Computed values

Calculations on monoclinic tungsten trioxide (P2_1/c, #14) (at p = 5 GPa) with HSE06 yield a calculated bandgap energy of 3.30 eV. In the lab, WO3 (P21/c) shows a band gap of 2.8 eV (n-type).

Calculations on Ag2ZnSnSe3S (Cm, #8) with r²SCAN0 yield a calculated bandgap energy of 1.76 eV.